First-principles data

Within DFT (r2SCAN), BaMgPt2Ga [I-4m2] is found to have a resistivity times mean free path along worst axis of 19.6 ×10⁻¹⁶ Ω m². Within DFT (r2SCAN), C2Nb3P [P6_3/mmc] is found to have a width of hyperbolic range of 0.00 eV and a mean interband ε2 from 800 to 2500 nm of 53. Al3Nb2Ti3 [Immm] was studied in DFT (r2SCAN), where its elastic constant (C44) equals 94.6 GPa, its elastic constant (C55) equals 84.4 GPa and its elastic constant (C66) equals 124 GPa. Within r2SCAN+rVV10, La6Bi3As2Te [C2/m] is found to have a mean Bader basin volume (La) of 24.4 Å³, a mean Bader basin volume (Bi) of 45.5 Å³, a mean Bader basin volume (As) of 38.1 Å³ and a mean Bader basin volume (Te) of 42.4 Å³.